CdSnO3 (No. 148), ordered, space group R-3, 62% unlike pairs / DFT-LDA (remark: doubtful: it includes the strain energy of another functional's geometry) / relative energy vs. the R-3 ordering with 25% heteroatomic pairs 124.9 meV per atom
MgGeO3 (R3), R3 order with 62% unlike pairs / r2SCAN meta-GGA / relative energy vs. the R-3 ordering with 25% heteroatomic pairs 115.9 meV per atom